| crystal | case | functional | remark | result |
|---|---|---|---|---|
| initially unpassivated rhodium (111) surface with hydrogen adsorbed to an areal density of 24.1 atoms/nm² | reaction 1/2 H2(g) → H(surface), A = 0.75 nm² per surface cell | RPBE//r2SCAN+rVV10 | r2SCAN+rVV10 missed its lab check; a rebuilt layer, which a real surface needn't reach; r2SCAN+rVV10's magnetism here may be an artefact | mean reaction energy (from zero up to this coverage) -0.11 eV; mean reaction energy (from 16.1 per nm² up to this coverage) 0.29 eV |
| initially unpassivated cobalt (0001) surface with chlorine adsorbed to an areal density of 6.3 atoms/nm² | reaction Cl(g) → Cl(surface), A = 0.63 nm² per surface cell | RPBE//r2SCAN+rVV10 | r2SCAN+rVV10 missed its lab check | mean reaction energy (from zero up to this coverage) -3.14 eV |
| (110) surface of rutile SnO2, bare before adsorption, with 14.0 H per square nanometre | reaction H(g) → H(surface), A = 1.29 nm² per surface cell | HSE06//r2SCAN+rVV10 | not checked against measurements; a rebuilt layer, which a real surface needn't reach; electrons probably enter the slab's conduction band, so it's sensitive to the cell and method; sensitive to the slab's thickness | mean reaction energy (from zero up to this coverage) -2.77 eV |
| initially bare 4H-SiC(11-20) after adsorption of 1.9 Cl per nm² | reaction 1/2 Cl2(g) → Cl(surface), A = 1.07 nm² per surface cell | HSE06//r2SCAN+rVV10 | r2SCAN+rVV10 missed its lab check on metals | mean reaction energy (from zero up to this coverage) -2.13 eV |